DFT results

crystal	symmetry	system	functional	result
tetragonal ordered Ta$_{0.5}$Nb$_{0.5}$C	I4$_{1}$/amd	(001) face, 8.9-Å-thick slab	DFT (PBEsol)	γ$_{surf}$ 1.8 J m⁻²
monoclinic In$_{4}$Ga$_{2}$P$_{3}$Sb$_{3}$	C2	neutral Ga vacancy, vs. pure elements, 24 atoms/cell	MACE-MPA-0 (machine-learned potential)	formation enthalpy 2.0 eV